Computed values

crystal & space group & system & functional & remark & DOS within ~0.4 eV of EF [states/eV per atom] \\
\hline
ordered TaWGe1.5Si2.5 & Pm & - & WC & - & 0.259 \\
ordered W0.5Mo0.5GeSi & Amm2 & - & WC & - & 0.202 \\
HfPt2Se3Te3 & P3m1 & Sn substituting for Hf, 1 in 4 & PBE+D3(BJ) & doubtful: the average over energy may be far from the value at the Fermi level itself, and can even change the other way & 0.288 \\
Si13C3 & Pm & Sb(Si) (site 11 of 13), doped with 3.85% antimony & GFN1-xTB (tight binding) & - & 0.214 \\
NbSi2C3 & I-4m2 & Cu(i)^{0}, 30-site supercell & revTPSS & - & 0.342 \\
TiPdAlAs & Pmn2_1 & Zn(Pd), doped with 12.5% zinc & GGA-PBEsol & - & 0.735 \\
Hf2SeTe3 & P3m1 & - & LDA & - & 0.433 \\
CoNi3Si8 & Pm-3m & Mn(Ni), 1/6 substitution & GGA-PBEsol & - & 0.248 \\